Calculated properties

ordered In0.75Ga0.25P0.75As0.25 in Cm, #8 by PBEsol => formation energy -0.2 eV per atom